Simulation summary

Formula & Space group & System & Method & Remark & Equilibrium activation energy Q for diffusion via Sc vacancies in the Sc-rich limit, measured from its lowest-energy site [eV] & Equilibrium activation energy Q for diffusion via Al vacancies in the Sc-rich limit, measured from its lowest-energy site [eV] & Equilibrium activation energy Q for diffusion via Sc vacancies in the Al-rich limit, measured from its lowest-energy site [eV] & Equilibrium activation energy Q for diffusion via Al vacancies in the Al-rich limit, measured from its lowest-energy site [eV] \\
\hline
ScAl & Pm$\bar{3}$m, No. 221 & Na dissolved, element-rich limits at μ$_{i}$ = μ$_{i}$(pure element) or where a vacancy formation energy reaches zero, other compounds neglected & optB86b-vdW on r2SCAN geometries & the same calculation in r2SCAN missed its lab check; this route is in doubt & 3.38 & 3.15 & 1.82 & 5.40 \\